| compound | space group | theory | density of states within about 0.2 eV of the Fermi level [states/eV per atom] |
|---|---|---|---|
| Y2BiO2 | I4/mmm | LAK | 0.114 |